Simulation summary

CrB2(01-15) surface (R-3m, No. 166), non-spin-polarized | DFT (PBEsol) | work function: 4.8 eV; vs measured: CrB2 (hexagonal, P6/mmm): work function = 3.4 eV
CaLuHf2N4(01-15) surface (R-3m, No. 166) | r2SCAN meta-GGA | work function: 2.1 eV
TiOsIr2 (P4/mmm), (221) surface | r2SCAN meta-GGA | work function: 4.7 eV
TiTa4N6(11-20) surface (P6322, No. 182) | r2SCAN meta-GGA | work function: 3.9 eV
ZrTe2S(201) surface (P21/m, No. 11) | r2SCAN+D4 | work function: 4.3 eV
Pr2BC2(110) surface (I4/mmm, No. 139) | r2SCAN meta-GGA | work function: 2.5 eV
YTa2O6(210) surface (Pmc21, No. 26) | r2SCAN meta-GGA | work function: 2.7 eV
anti-ThCr2Si2-type La2BiO2(102) surface | r2SCAN meta-GGA | work function: 3.1 eV
ScV3B8(11-28) surface (P6/mmm, No. 191) | r2SCAN meta-GGA | work function: 4.4 eV
MnFeSi2(10-1) surface (P21, No. 4) | r2SCAN meta-GGA | work function: 5.0 eV
LaGa2(10-12) surface (P6/mmm, No. 191) | r2SCAN meta-GGA | work function: 3.2 eV
KBa3Ta4O12 (Im-3m), (211) surface | r2SCAN meta-GGA | work function: 2.2 eV
CoSn (P6/mmm), (10-10) surface | r2SCAN meta-GGA | work function: 4.5 eV
VSi2(112) surface (Ccce, No. 68) | r2SCAN meta-GGA | work function: 4.7 eV; vs measured: VSi2 (P6222): work function = 3.2 eV (298 K)
Li5SiSb4 (P4/m), (100) surface | r2SCAN meta-GGA | work function: 3.9 eV
SnGe(01-12) surface (R-3m, No. 166) | r2SCAN meta-GGA | work function: 4.6 eV
TiTa2(10-11) surface (P-3m1, No. 164) | r2SCAN+rVV10 | work function: 3.6 eV
Ni3Ge (P63/mmc), (0001) surface, no spin | r2SCAN meta-GGA | work function: 5.0 eV
La3Ag(102) surface (P4/mmm, No. 123) | r2SCAN meta-GGA | work function: 3.0 eV
Hf2Zr2CuAu(100) surface (Cmmm, No. 65) | r2SCAN meta-GGA | work function: 3.8 eV
CuPd3O4(021) surface (Cmmm, No. 65) | r2SCAN+rVV10 | work function: 5.2 eV
K2GeH2(001) surface (P-1, No. 2) | r2SCAN meta-GGA | work function: 2.1 eV
La2ZnO2(103) surface (I4/mmm, No. 139) | r2SCAN meta-GGA | work function: 2.4 eV
Sb2Te(10-14) surface (P-3m1, No. 164) | r2SCAN+rVV10 | work function: 4.4 eV